{"compound": "hexagonal Nb6CuP2", "space_group": "P-62m", "method": "MACE-MPA-0 (machine-learned potential)", "ΔH_f [eV per atom]": -0.44}
{"compound": "Co2WSi2", "space_group": "I4/mmm", "method": "MACE-MPA-0 (machine-learned potential)", "ΔH_f [eV per atom]": -0.22}
{"compound": "monoclinic Al3InGa2Te6", "space_group": "Cm", "method": "DFT-LDA", "ΔH_f [eV per atom]": -0.28}
{"compound": "rhombohedral Ca4Pt3", "space_group": "R-3m", "method": "OFR2", "remark": "doubtful: it includes the strain energy of another functional's geometry", "ΔH_f [eV per atom]": -0.81}
{"compound": "hexagonal Fe2Ga2S5", "space_group": "P6_3/mmc", "system": "nanosheet, 1 monolayer", "method": "r2SCAN+rVV10", "remark": "not the ground state", "ΔH_f [eV per atom]": -0.68}
{"compound": "triclinic Cd2Zn3Hg3S6Se2", "space_group": "P1", "method": "PBEsol+D3", "remark": "doubtful: it includes the strain energy of another functional's geometry", "ΔH_f [eV per atom]": -0.56}
{"compound": "monoclinic CuPS3", "space_group": "C2/m", "method": "HSE06 hybrid DFT", "ΔH_f [eV per atom]": -0.27}
{"compound": "orthorhombic La8N2P4BiSb", "space_group": "Amm2", "method": "SG4", "remark": "doubtful: it includes the strain energy of another functional's geometry", "ΔH_f [eV per atom]": -1.36}
{"compound": "monoclinic RbLiH2Br2Cl2", "space_group": "C2", "method": "PET-MAD-S 1.6 (machine-learned potential)", "ΔH_f [eV per atom]": -1.26}
{"compound": "monoclinic Ti2TaW2Mo4", "space_group": "C2/m", "method": "r2SCAN+SOC", "remark": "doubtful: it includes the strain energy of another functional's geometry", "ΔH_f [eV per atom]": -0.12}
{"compound": "monoclinic Rb2Cu2ZrS4", "space_group": "C2/m", "method": "DFT-LDA", "remark": "doubtful: it includes the strain energy of another functional's geometry", "ΔH_f [eV per atom]": -1.22}
{"compound": "Cs4F3Br", "space_group": "Pmmm", "method": "GGA-PBEsol", "ΔH_f [eV per atom]": -2.39}
{"compound": "triclinic Cd3Hg3S4Se2", "space_group": "P1", "method": "HSE06 hybrid DFT", "ΔH_f [eV per atom]": -0.49}
{"compound": "hexagonal SrPtZn", "space_group": "P6_3/mmc", "method": "AM05", "ΔH_f [eV per atom]": -0.58}
{"compound": "Sr2Ni2SnSi3", "space_group": "Cm", "method": "AM05", "remark": "doubtful: it includes the strain energy of another functional's geometry", "ΔH_f [eV per atom]": -0.53}
{"compound": "WReS2Se2", "space_group": "Cm", "system": "sheet, 1 layer", "method": "MS-B86bl", "remark": "doubtful: it includes the strain energy of another functional's geometry", "ΔH_f [eV per atom]": -0.34}